Calculated properties

BiGa2SbSe8 (Cmmm, #65) / MACE-MPA-0 (machine-learned potential) / lowest optical phonon at the zone centre (negative if imaginary): -64.59 cm⁻¹
3R-Ta2CS2 (R-3m) / HSE06+D3(BJ) / lowest optical phonon at the zone centre (negative if imaginary): 114.3 cm⁻¹
Ga2AsSb (Cm), +1.5% uniaxial strain along [100] / r²SCAN / lowest optical phonon at the zone centre (negative if imaginary): 51.65 cm⁻¹
TaNbW6 (P4/mmm) / HISS / lowest optical phonon at the zone centre (negative if imaginary): 130.8 cm⁻¹